First-principles data

When CLa6N2O3 [C2/m] is calculated with r2SCAN, the mean Bader charge (La) is 1.69 e, the mean Bader charge (C) is -2.04 e, the mean Bader charge (O) is -1.47 e and the mean Bader charge (N) is -1.85 e.